DFT results

Be6Ge2O12Si (space group P-1) was studied in r²SCAN, quasi-harmonic to first order, where its r²SCAN orientation-averaged coefficient of linear thermal expansion at 300 K equals 3.1 ×10⁻⁶ K⁻¹, its linear thermal expansivity α averaged from 300 K to 1000 K using the r2SCAN meta-GGA equals 5.6 ×10⁻⁶ K⁻¹, its average Grüneisen parameter at 300 K (r2SCAN) equals 0.62 and its thermal pressure coefficient αK_T at 300 K calculated with r²SCAN equals 1.61 MPa/K.
the (10-11) ordered IrSb2.25As0.75 surface (space group R3) was studied in r2SCAN meta-GGA, where its surface energy σ equals 1.1 J m⁻².
Sn3SbTe2 (space group P-3m1) was studied in r²SCAN+rVV10, where its heat of formation equals -0.2 eV atom⁻¹.
Within r²SCAN+rVV10, alpha-bismuth tetratitanate is found to have a K_0 of 129 GPa.
BiF16La2Rb4Sb (space group P1) was studied in DD-r²SCANH with spin-orbit coupling, where its calculated electronic band gap equals 7.5 eV.
the (100) FeMnN2 surface (space group P-4m2) was studied in r2SCAN meta-GGA, where its surface energy σ equals 1.5 J m⁻².
strontium cyanamide (SrCN2) (space group I4/mcm) was studied in r²SCANh, where its calculated electronic band gap equals 4.2 eV.
Ir2KO4 (space group P2_1/m) was studied in r2SCAN meta-GGA, where its heat of formation equals -1.0 eV atom⁻¹.
CaO6SiTe (space group P312) was studied in HSE06 hybrid DFT, where its calculated minimum vertical gap between the valence and conduction bands equals 5.74 eV and its calculated SOC-corrected band gap equals 5.47 eV.
The (103) surface of MgSc2S3 (space group Immm) was studied in r²SCAN+rVV10, where its WF equals 2.6 eV.
NNi3Zn (space group P6_3/mmc) was studied in r2SCAN meta-GGA, where its shear modulus equals 57 GPa and its tensile modulus equals 156 GPa.
F26H16K14Mg13Zn (space group P-42m) was studied in r2SCAN meta-GGA, where its density ρ equals 2.71 g/cm^3, its energy above the lowest-energy combination of other phases equals 39 meV atom⁻¹ and its cohesive energy (E_coh) equals 3.67 eV atom⁻¹.